Simulation summary

[HISS] Hf3Ni4As4 in P1, No. 1, Si substitutional on As (Si_{As}) (site 1 of 4), on 1 of 12 sublattice sites: density of states within about 0.4 eV of the Fermi energy = 0.156 states/eV per atom
[r2SCAN] MnPd4Zn3 in Pmmm: speed of sound (longitudinal, polycrystalline) = 4.843 km/s, shear sound speed (polycrystalline) = 2.422 km/s, θD from elastic constants = 334.1 K
[r2SCAN+D3(BJ)] FeTaTe3 in P21/m, No. 11: density of states within about 0.2 eV of the Fermi energy = 0.508 states/eV per atom, DOS spin polarization near EF = -24.88 %, maximum local spin moment = 2.581 Bohr magnetons
[PBEsol] La3NiIn3Ge2(10-10) surface in P-62m, No. 189, 19.4-Å-thick slab: vacuum work function = 2.9 eV
[PET-OMat-S (machine-learned potential)] Ti2Ag in I4/mmm, No. 139, Al substitutional on Ti (Al_{Ti}), on 1 of 18 sublattice sites: substitution energy E_sub = -0.4 eV
[r2SCAN] HfZr3Co4Ni4Zn4 in P-43m, No. 215: mean atomic volume = 14 Å³ per atom
[HSE06] Mg9In2Al in P4/mmm, No. 123, Ga substitutional on Mg (Ga_{Mg}) (site 1 of 4), on 1 of 36 sublattice sites: density of states within about 0.4 eV of the Fermi energy = 0.352 states/eV per atom
[r2SCAN] Ga3AlPAs3 in Pmm2, neutral Ga-on-P antisite, 32-atom cell: computed maximum gap around the Fermi energy = 0.665 eV, computed electronic gap between occupied and empty levels = 0.000 eV
[r2SCAN+rVV10] Fe14AlSi in P4/mmm, neutral Fe vacancy (site 1 of 5), 32-atom cell, from the pure elements (remark: doubtful: it includes the strain energy of another functional's geometry): E_f = 2.1 eV
[vdW-DF-C09] VNiGa in P-6m2, No. 187, Pb substitutional on Ga (Pb_{Ga}), on 1 of 12 sublattice sites (remark: doubtful: it includes the strain energy of another functional's geometry): substitution energy E_sub = 2.4 eV
[r2SCAN+SOC] Nb3WMo8 in Immm, (001) surface, 14.2 Å film: vacuum work function = 4.1 eV
[rev-vdW-DF2] stannite Cu2CdSiTe4 in I-42m, Ta substituting for Cd, 20% Ta (remark: doubtful): total spin magnetic moment of the cell = 0.498 Bohr magnetons, maximum local spin moment = 0.313 Bohr magnetons
[PBEsol] Mg3Ga2Al, (010) film, about 7 Å thick ({001} on the underlying tetragonal axes), with Ag for the outermost Mg: mean NN distance = 2.756 Å, z_max − z_min of the atomic positions = 4.251 Å, nearest-neighbor distance between a substituted site and the rest of the film = 2.697 Å
[rev-vdW-DF2] Y10Ga3As3 in P-62m, No. 189 (remark: doubtful: it includes the strain energy of another functional's geometry): formation enthalpy = -0.9 eV/atom
[r2SCAN] Mo3Ir in Pm-3n, Pb substituting for Ir, 12.5% Pb: length of lattice vector a = 4.991 Å, mean distance between the dopant and its 12 nearest neighbours = 2.854 Å, change in average atomic volume = 1.420 %
[optPBE-vdW] Ca3Pt2Ga9 in C2/m, neutral Ca vacancy (12-fold site), 28-atom cell, from the pure elements (remark: doubtful: it includes the strain energy of another functional's geometry): E_f = 2.0 eV
[LDA] In2GaAl3As6 in P3m1, neutral As interstitial, 36-atom cell, from the pure elements (remark: doubtful: it includes the strain energy of another functional's geometry): E_f = 2.5 eV
[HSE06+D3(BJ)] In2Ga4Te3S3 in Cm, No. 8: computed minimum direct band gap = 1.887 eV, orientationally averaged effective hole mass (harmonic average) = 0.672 m_0
[PBEsol+SOC] NaMn3O6 in C2/m, No. 12: net magnetization = 0.8 μB per atom
[SevenNet-0 (machine-learned potential)] Hf3Fe in Cmcm, No. 63: B0 = 96 GPa
[r2SCAN] TiW2Mn(100) surface in P4/nmm, No. 129, 8.6-Å-thick slab (remark: doubtful: a missing or small moment may come from starting with too little spin, or none): density of states within about 0.2 eV of the Fermi energy = 0.828 states/eV per atom
[SG4] Li2YO6I(11-20) surface in R-3, No. 148, 5.1-Å-thick slab: computed minimum direct band gap = 1.674 eV
[optB88-vdW] InTe (indium monotelluride) in Fm-3m, No. 225, Lu substitutional on In (Lu_{In}), on 1 of 16 sublattice sites: density of states within about 0.4 eV of the Fermi energy = 0.475 states/eV per atom
[HSE06] Ta4RhCo in P4/mcc, No. 124, Cu substitutional on Co (Cu_{Co}), on 1 of 4 sublattice sites: density of states within about 0.4 eV of the Fermi energy = 0.608 states/eV per atom
[r2SCAN] Hf4GaAlN2 in P-6m2, neutral Ga-on-Al antisite, 32-atom cell, from the pure elements: E_f = -0.1 eV
[HSE06] LaYBi2(11-20) surface in R-3m, No. 166, 4.5-Å-thick slab: computed Eg = 1.1 eV
[r2SCAN] Ga7AlP2As6 in R3m, No. 160, Ge substitutional on Ga (Ge_{Ga}) (site 6 of 7), on 1 of 21 sublattice sites: length of lattice vector a = 3.981 Å, unit-cell parameter c = 77.94 Å, mean distance between the dopant and its 4 nearest neighbours = 2.495 Å, change in average atomic volume = 0.753 %
[r2SCAN] ScFe6Ge4(0001) surface in R-3m, No. 166, 19.6-Å-thick slab (remark: not the ground state): density of states within about 0.2 eV of the Fermi energy = 0.483 states/eV per atom, DOS spin polarization near EF = -6.90 %, maximum local spin moment = 2.904 Bohr magnetons
[r2SCAN+D3(BJ)-ATM] SrCa2Mg9 in R-3m, No. 166, neutral Sr-on-Mg antisite (Sr_{Mg}) (site 2 of 3), 48-site supercell, all Δμ = 0 relative to the elemental phases: E_f = 0.8 eV
[HSEsol] MnFePtNi3(110) surface in P4mm, No. 99, 7.4-Å-thick slab: computed Eg = 0.0 eV
[rev-vdW-DF2] Ru3Rh in P-6m2, No. 187: density of states within about 0.4 eV of the Fermi energy = 0.962 states/eV per atom
[PBEsol] Co2Pd2Ni3 in Imm2, No. 44: speed of sound (longitudinal, polycrystalline) = 5.843 km/s, shear sound speed (polycrystalline) = 3.096 km/s, θD from elastic constants = 453.4 K